Calculated properties

r²SCAN predicts that YAu3Ge [P4mm] has a density of 12.35 g/cm³, a mean distance to the nearest neighbour of 2.624 Å, a lattice constant a of 4.208 Å, a lattice constant c of 5.712 Å and a mean distance from the Au site to its first shell of neighbours of 2.925 Å. r²SCAN predicts that palladium [R-3m] has a density of 11.81 g/cm³, a mean distance to the nearest neighbour of 2.749 Å, a lattice constant a of 2.749 Å, a lattice constant c of 20.56 Å and a shortest distance from Pd to another atom of 2.749 Å. As measured, Pd (cubic, Fm-3m) has a density of 12.02 g/cm³ (293 K).